Simulation summary

At the a collision-limit estimate on PBE0-D3(BJ) level, the gas-phase reaction IrCp(C2Me2)(CO) → IrCp(CO) + butyne (C2Me2: 2-butyne, butyne: 2-butyne) (remark: not checked against measurements; a ground state's spin is unsure) shows an upper-limit estimate of log10(k_∞ / s⁻¹) at T = 200 °C of -7.2, an upper-limit estimate of log10(k_∞ / s⁻¹) at T = 300 °C of -2.5 and an upper-limit estimate of log10(k_∞ / s⁻¹) at T = 400 °C of 0.7.
At the a collision-limit estimate on CCSD(T)//PBE0-D3(BJ) level, the gas-phase reaction NbCl4(OEt) → NbCl4 + OEt (remark: not checked against measurements) shows an upper-limit estimate of log10(k_∞ / s⁻¹) at T = 200 °C of -17.1, an upper-limit estimate of log10(k_∞ / s⁻¹) at T = 300 °C of -10.7 and an upper-limit estimate of log10(k_∞ / s⁻¹) at T = 400 °C of -6.2.
At the a collision-limit estimate on PBE0-D3(BJ) level, the gas-phase reaction ZnMe(CF3) → Zn(CF3) + Me (remark: not checked against measurements) shows an upper-limit estimate of log10(k_∞ / s⁻¹) at T = 200 °C of -15.0, an upper-limit estimate of log10(k_∞ / s⁻¹) at T = 300 °C of -9.2 and an upper-limit estimate of log10(k_∞ / s⁻¹) at T = 400 °C of -5.1.
At the a collision-limit estimate on ωB97M(2)//PBE0-D3(BJ) level, the gas-phase reaction Sr(OMe)2 → Sr(OMe) + OMe (remark: not checked against measurements) shows an upper-limit estimate of log10(k_∞ / s⁻¹) at T = 200 °C of -24.1, an upper-limit estimate of log10(k_∞ / s⁻¹) at T = 300 °C of -17.0 and an upper-limit estimate of log10(k_∞ / s⁻¹) at T = 400 °C of -11.9.